Calculated properties

GGA-PBEsol run on Pb₄SSe₃ (#123), (110) facet, film 12.1 angstroms in thickness finished: specific surface energy = 0.2 J m⁻²
GGA-PBEsol run on Ti₃Nb₃Al₂C₄ (#156) finished: formation energy from the elements = -0.8 eV atom⁻¹